Calculated properties

1. Zr2Be17 (space group R-3m): r²SCAN + spin-orbit coupling (remark: The undoped crystal's own electrons and holes change the coefficient by 10 μV/K or more up to 10²¹ per cm³ at 300 K, up to 10²¹ at 600 K and up to 10²¹ at 900 K, and the second set's often at heavier doping and lower temperature too. Those values hang on the overlap, and on giving electrons and holes the same relaxation time) ni at room temperature 2e+21 cm⁻³, ni at 600 K 2.1e+21 cm⁻³, ni at 900 K 2.2e+21 cm⁻³